Computed values

Calculations on tetragonal BaAg2Si2 in I4/mmm, No. 139 (ε_biax = -1% in the (110) plane) with PET-OMat-S (machine-learned potential) yield a mean atomic volume of 21.8 Å³/atom.

With vdW-DF2, we obtain for monoclinic Ge2BiSbTe5 in Cm, No. 8 a computed minimum direct band gap of 0.400 eV.

Calculations on hexagonal ScHf3Zr2 in P-62m, No. 189 with r²SCAN-L yield a mean atomic volume of 22.9 Å³/atom.

Calculations on KYIn2Br6 in R3 with HSE06 yield a lowest ω_opt(Γ) (< 0 if imaginary) of 34.75 cm⁻¹.

With LAK, we obtain for cubic Cs2FeCdC6N6 in Fm-3m, No. 225 a computed energy gap of 4.35 eV.

Calculations on HfNi4 in I4/m (on the lattice of TaNi4) with HSE06 yield a computed energy gap of 0.00 eV.

Calculations on orthorhombic CaNiS2 in Cmcm, No. 63 with LDA yield a computed energy gap of 0.00 eV.

Calculations on orthorhombic Cu2SnS2Se in Cmc2_1, No. 36 with HSE06 yield a computed energy gap of 0.61 eV.